DFT results

CaF$_{2}$ (111) (Fm-3m, cubic) by r2SCAN+rVV10 -> semilocal ionisation energy 8.62 eV, semilocal electron affinity 0.65 eV; vs experiment: CaF2 (Fm-3m): ionisation energy = 11.96 eV (printed as work function, counted from valence band top)
AgCuIn$_{2}$Te$_{2}$Se$_{2}$ (001) (C2, monoclinic) by r2SCAN+rVV10 -> surface energy 0.5 J/m2
Cu$_{3}$VTe$_{2}$Se$_{2}$ (021) (Cmm2, orthorhombic) by DFT-r2SCAN (remark: may be polar) -> surface energy 0.6 J/m2
MnNi4Zn3 (P4/mmm) by DFT-r2SCAN -> largest atomic moment 3.66 μB, magnetisation 0.61 T, size of the spin polarisation at Fermi level 13 %, lead of parallel spins over the best other order 52 meV per magnetic atom
Cu$_{13}$Ge$_{2}$ (P-1, triclinic), Ne interstitial by DFT-r2SCAN (remark: with the framework broken) -> binding energy of one added Ne atom -5.09 eV
W3B2 (Cmmm) by DFT-r2SCAN (remark: with spin-orbit coupling) -> energy above competing phases 32 meV/atom
CaAgP (P6$_{3}$/mmc, hexagonal), elements: metals by DFT-r2SCAN (remark: another defect is cheaper) -> energy of the cheapest swap of two unlike atoms 2.65 eV
Sc5HfN4 (C2/m), (001) surface by DFT-PBEsol -> work function 3.5 eV
SrHgSb (C2/m, monoclinic) by r2SCAN+rVV10 -> density 7.74 g/cm³, energy above competing phases 26 meV/atom, cohesive energy 2.61 eV/atom, states at Fermi level 0.18 per eV per atom
Cs$_{2}$PtAs$_{2}$ (100) (Cmcm, orthorhombic), atoms: as cut by HSE06, as a correction to r2SCAN -> ionisation energy by HSE06 3.87 eV, electron affinity by HSE06 2.31 eV
ScFe4P2 (P42/mnm) by DFT-r2SCAN -> bulk modulus 127 GPa
HfW (Cmmm), (010) surface by the study of adsorption in HSE06+D4 (starting from r2SCAN's structures) -> adsorption energy of CO by HSE06+D4 -3.24 eV